1. TaAu2AgTe4 in Pma2: r2SCAN+rVV10 formation energy -0.20 eV/atom
2. PbBaS2 in Amm2: r2SCAN+rVV10 formation energy -1.54 eV/atom
3. CuGe8Se8 in R3m: r2SCAN+rVV10 formation energy -0.13 eV/atom
4. PdPt3Sn4S4 in P-1: r2SCAN+rVV10 formation energy -0.64 eV/atom
5. Y4Te4S in I4/m: r²SCAN formation energy -1.76 eV/atom
6. B3AsO6 in P2_12_12_1: GGA-PBEsol formation energy -2.10 eV/atom
7. PtW in P4/mmm: GGA-PBEsol formation energy -0.20 eV/atom
8. In8AlAs9 in Cmc21: r2SCAN+rVV10 formation energy -0.38 eV/atom
9. InMg11Se4S8 in P1: r2SCANh formation energy -1.50 eV/atom
10. CuLiO2 in P-4m2: r2SCAN+U+rVV10 formation energy -1.20 eV/atom
11. CuEr2KS4 in Cmcm: r²SCAN formation energy -1.93 eV/atom
12. Ti28CsB32O8N8 in P-6m2: r2SCAN+rVV10 formation energy -1.65 eV/atom